Computed values

formula & case & theory & remark & log₁₀ of the reaction probability per gas-surface collision at 300 °C, without blocking by the layer \\
\hline
reaction Rh(acac)(cod)* → Rh(cyclo[CH2CH2CHCHCH2CHCHCH])(acac)* + H* on Rh(211) precovered with 7.9 NH per nm² & 1.78 nm² cell, acac: acetylacetonate, cod: 1,5-cyclooctadiene & harmonic transition-state theory on r2SCAN+rVV10//rev-vdW-DF2 & the same calculation in rev-vdW-DF2 missed its lab check on clean surfaces' barriers; the surface itself rearranges; any barrier to entering the layer is left out; the slab's lower magnetic state isn't used; may be too fast, as any rise to the separated fragments isn't counted & -2.6 \\
the reaction H2O2* → 2 OH* on Mo(110) precovered with 10.7 O per nm² & 1.12 nm² cell & harmonic transition-state theory on rev-vdW-DF2 & this method missed its lab check on clean surfaces' barriers; the layer has a lower arrangement that the search missed; any barrier to entering the layer is left out; no saddle, as the path falls straight to the products & 0.0 \\
N₂H₄(a) → NH₂NH(a) + H(a) on Ir(111) precovered with 1.9 hexafluoroacetylacetonato ligands/nm² & 1.61 nm² cell, hfac: hexafluoroacetylacetonate & harmonic transition-state theory on optB88-vdW//rev-vdW-DF2 & the same calculation in rev-vdW-DF2 missed its lab check on clean surfaces' barriers; the barrier may be too high, as the path starts above the reactants' lowest state; any barrier to entering the layer is left out & 0.0 \\
the reaction Ru(cymene)(chd)* → Ru(cymene)* + chd* on Ru(0001) precovered with 7.5 O per nm² & 1.59 nm² cell, chd: 1,3-cyclohexadiene, cymene: p-cymene & harmonic transition-state theory on r2SCAN+rVV10//rev-vdW-DF2 & the same calculation in rev-vdW-DF2 missed its lab check on clean surfaces' barriers; the path may rise further; only an estimate, as no saddle converged; may be too fast, as any rise to the separated fragments isn't counted & -1.1 \\